Simulation summary

DFT (r2SCAN) predicts that rhombohedral Sc₄Hf₃TiN₈ (space group R3̄m) has a mean atoms-in-molecules (AIM) charge on Sc of 1.79 e, a mean atoms-in-molecules (AIM) charge on Hf of 2.18 e, a mean atoms-in-molecules (AIM) charge on Ti of 1.82 e and a mean atoms-in-molecules (AIM) charge on N of -1.94 e. r2SCAN+rVV10 predicts that TlPbCuBr4 (space group P21/m) has a mean atoms-in-molecules (AIM) charge on Tl of 0.72 e, a mean atoms-in-molecules (AIM) charge on Pb of 1.22 e, a mean atoms-in-molecules (AIM) charge on Cu of 0.50 e and a mean atoms-in-molecules (AIM) charge on Br of -0.61 e.